Computed values

Formula  Symmetry  System  Method  Result  measured
Sr$_2$NiPdAs$_4$ (strontium nickel palladium arsenide)  Amm2  -  r²SCAN  modulus of elasticity in shear 32.5 GPa; Young modulus 85.5 GPa; Poisson's ratio ν 0.32; density ρ 6.30 g cm⁻³; bulk modulus 76.7 GPa; elastic anisotropy index Aᵁ 0.31  -
Li$_2$CrVS$_4$ (lithium chromium vanadium sulfide)  C2/m  -  r²SCAN  average spin moment m$_s$ per Cr site including the moments it induces 3 μB; average spin moment m$_s$ per V site including the moments it induces 2 μB  -
K$_4$BaP$_2$S$_8$  Ibam  -  HSE06  computed bandgap energy 3.96 eV  -
Zn3Ga12Al  P-1  -  r²SCAN  distance between the nearest zinc and gallium atoms 2.67 angstrom; shortest Ga–Ga distance 2.68 angstrom; distance between the nearest gallium and aluminum atoms 2.73 angstrom  -
W-Zn-Ga compound W$_2$Zn$_9$Ga$_3$  P$\bar{3}$m1  -  r²SCAN  compression modulus 121 GPa  -
ZnTe (zinc telluride)  P4$_2$/mnm  -  r2SCAN+rVV10  density ρ 5.42 g cm⁻³  ZnTe (zincblende, F-43m): density = 5.7 g/cm³
Na$_2$LaAcTe$_4$ (sodium lanthanum actinium telluride)  P2/m  -  r2SCAN+rVV10  Te 5s orbital occupancy per atom 1.7; tellurium 5s band centre (filled states only, valence band top at zero) -9.69 eV; Te 5p orbital occupancy per atom 4.8; tellurium 5p band centre (filled states only, valence band top at zero) -1.30 eV  -
Ba-Mg-Ag-Au compound Ba$_3$Mg$_2$Ag$_2$Au$_4$  P$\bar{3}$m1  -  r²SCAN  N(E$_F$) 0.32 per eV per atom  -
As1 Ba3 Br2  Immm  -  r2SCAN+rVV10  volume per atom 36.4 Å^3/atom  -
Y$_5$PtS$_4$ (yttrium platinum sulfide)  I4/mmm  -  r²SCAN  free-carrier plasma energy without interband screening 4.23 eV; lowest bare plasma energy over all polarisations 3.26 eV; first (lowest) plasmon energy 13.22 eV; plasmonic quality factor −ε$_1$/ε$_2$ at 633 nm 0.95; solar absorptance of an opaque sample 41 %; luminous transmittance T$_{lum}$ for a 10 nm thin film 66 %  -
Mo4Fe2N  Fd-3m  -  r²SCAN  plasma energy ħω_p 3.04 eV; square root of the mean-square Fermi velocity 2.50 ×10⁵ m/s; resistivity–mean free path product (ρλ) 15.7 ×10⁻¹⁶ Ω m²; spin polarization of the current 22 %  -
cubic RbClO$_4$  -  -  r²SCAN  principal EFG component V$_{zz}$ at the Rb site 0.00 ×10²¹ V/m²; principal EFG component V$_{zz}$ at the Cl site 0.00 ×10²¹ V/m²; principal EFG component V$_{zz}$ at the O site 19.4 ×10²¹ V/m²; quadrupole asymmetry parameter for oxygen 0.00; absolute value of eQV_zz/h at the oxygen nucleus 12.0 MHz; highest NQR transition frequency for O 3.60 MHz  -
C$_{22}$H$_{26}$F$_4$I$_2$N$_4$O$_2$  P$\bar{1}$  -  r2SCAN+rVV10  E$_{form}$ -0.28 eV/atom  -
HgV$_4$Cl$_8$ (mercury vanadium chloride)  C2/m  -  HSE06  computed bandgap energy 3.21 eV  -
La-Ru-Sn compound La$_{12}$Ru$_6$Sn  Im$\bar{3}$  -  r²SCAN  La 5d orbital occupancy per atom 2.1; occupied La 5d band centre relative to E$_F$ -1.68 eV; La 4f orbital occupancy per atom 0.2; occupied La 4f band centre relative to E$_F$ -1.45 eV; Ru 4d orbital occupancy per atom 7.4; occupied Ru 4d band centre relative to E$_F$ -1.95 eV  -
Ti$_6$Rh$_2$N (titanium rhodium nitride)  P2$_1$/c  -  r²SCAN  reflectance at a wavelength of 450 nm 46 %; reflectance at a wavelength of 550 nm 47 %; reflectance at a wavelength of 633 nm 51 %; reflectance at a wavelength of 650 nm 51 %  -
Dy$_2$Ru$_3$Ge$_5$ (dysprosium ruthenium germanide)  Ibam  -  r²SCAN  small-sphere absorption in water over the 400–700 nm range 10 μm²/μm³; small-sphere absorption in water over the 700–1350 nm range 5.0 μm²/μm³  -
In-Sn-Bi compound In$_4$Sn$_2$Bi  R$\bar{3}$m  -  r²SCAN  free-carrier plasma energy without interband screening 8.01 eV; lowest bare plasma energy over all polarisations 7.38 eV; first (lowest) plasmon energy 11.79 eV; plasmonic quality factor −ε$_1$/ε$_2$ at 633 nm 1.7; solar absorptance of an opaque sample 13 %; luminous transmittance T$_{lum}$ for a 10 nm thin film 13 %  -
Y-Ni-Cu compound Y$_5$NiCu$_4$  P4/mmm  -  r²SCAN  volume per atom 20.4 Å^3/atom  -
AcIn(PO$_4$)$_2$  P$\bar{3}$  -  r²SCAN  computed bandgap energy 5.17 eV  -
CsErCuSe3  Cmcm  -  r2SCAN+rVV10  net moment of the non-4f electrons 0.00 μB per formula unit  -
Rb2CeYSe4  P2/m  -  r2SCAN+rVV10 shifted to the HSE06 gap  refractive index extrapolated to infinite wavelength 2.08; electronic part of the relative permittivity (ε$_{el}$) 4.33; n(589 nm) 2.15; double refraction at long wavelengths 0.089; birefringence value (Δn) at λ = 589 nm 0.106; V$_d$ 21  -
NaPbP$_3$O$_9$  P$\bar{1}$  -  r2SCAN with spin–orbit coupling  valence-band spin splitting 0.00 meV; VB spin-splitting coefficient α 0.00 eV Å; conduction band spin-splitting energy 0.00 meV; spin-splitting parameter α of the conduction band 0.00 eV Å  -
Dy1 N6 Tb5  C2/m  -  r2SCAN shifted to the HSE06 gap  refractive index extrapolated to infinite wavelength 3.18; electronic part of the relative permittivity (ε$_{el}$) 10.1; n(589 nm) 2.88; double refraction at long wavelengths 0.000; birefringence value (Δn) at λ = 589 nm 0.008; photon energy hν at the 1 per micron onset of direct absorption 1.18 eV  -
NaIn$_2$MoF$_8$ (sodium indium molybdenum fluoride)  C2/m  -  r2SCAN+U shifted to the HSE06 gap  refractive index extrapolated to infinite wavelength 1.65; electronic part of the relative permittivity (ε$_{el}$) 2.71; n(589 nm) 1.69; double refraction at long wavelengths 0.140; birefringence value (Δn) at λ = 589 nm 0.192; V$_d$ 18  -
Cu-Ru-Ga compound Cu$_2$RuGa  P4/mmm  -  r²SCAN  spectral position of the reflectivity minimum 420 nm; reflectivity at the dip wavelength 45 %  -
NaPtO$_3$ (sodium platinum oxide)  R$\bar{3}$  -  HSE06  computed bandgap energy 0.00 eV  -
Ni-Ir-Zn-Ga compound NiIr$_4$ZnGa$_2$  P4/mmm  Ir-193 Mossbauer data  r²SCAN  Ir isomer shift relative to Ir metal -1.03 mm/s  -
Y-Co-Ni compound Y$_2$Co$_2$Ni$_{15}$  R$\bar{3}$m  -  r²SCAN  Y 4d orbital occupancy per atom 2.3; occupied Y 4d band centre relative to E$_F$ -2.88 eV; Co 3d orbital occupancy per atom 7.7; occupied Co 3d band centre relative to E$_F$ -2.77 eV; Ni 3d orbital occupancy per atom 8.8; occupied Ni 3d band centre relative to E$_F$ -2.21 eV  -
SrY2Se3  Immm  -  r2SCAN+rVV10  average QTAIM atomic volume of Sr 18.1 Å^3; average QTAIM atomic volume of Y 16.6 Å^3; average QTAIM atomic volume of Se 33.7 Å^3  -
Au-Ga-Bi compound Au$_6$GaBi  P4/mmm  -  r²SCAN  N(E$_F$) 0.33 per eV per atom  -
Sc-Mg-Zn compound ScMg$_2$Zn$_3$  P4/mmm  -  r²SCAN  volume per atom 17.6 Å^3/atom  -